Simulation summary

ScInAl2N4 in P-4m2, -2.4% biaxial strain in the (100) plane by PET-MAD-S 1.6 (machine-learned potential) -> volume 12 Å³ per atom